According to RPBE, a single B adatom on Pt(111) (remark: the same calculation in r2SCAN+rVV10 missed its lab check on barriers) has an adatom migration barrier for hopping in the most favorable direction of 0.495 eV.

According to RPBE, an isolated W adatom on Ru(0001) covered with 0.25 ML of O (remark: not checked against measurements; the search for paths was incomplete; the adatom is metastable, as it's lower once it enters or rearranges the surface; it may sink or react before it hops; the added element's arrangement is assumed) has an adatom migration barrier for hopping in the most favorable direction of 1.686 eV.

According to r²SCAN+rVV10, an adsorbed Hf monomer on the clean (001) surface of beta-Mo2N (remark: this method missed its lab check on barriers; the slab's magnetism may be an artefact) has an adatom migration barrier for hopping in the most favorable direction of 0.899 eV.

At the RPBE level, a single Ir adatom on Ni(100) (remark: the same calculation in r2SCAN+rVV10 missed its lab check on barriers) shows an adatom migration barrier for hopping in the most favorable direction of 1.115 eV and a barrier for replacement of a surface-layer atom by the adatom (exchange process) of 0.942 eV.